DFT results

[GGA-PBEsol] Cu2Ga3Sn (space group Cmmm): enthalpy of formation = 0.1 eV/atom
[r2SCAN-L] hexagonal Hf2VB6 (space group P6/mmm, No. 191): enthalpy of formation = -0.8 eV/atom
[r²SCAN] trigonal In6AsN5 (space group P31m, No. 157): enthalpy of formation = -0.1 eV/atom
[WC] triclinic ordered Sr0.5Ca0.5Si2O5 (space group P1, No. 1) (remark: doubtful: it includes the strain energy of another functional's geometry): enthalpy of formation = -3.0 eV/atom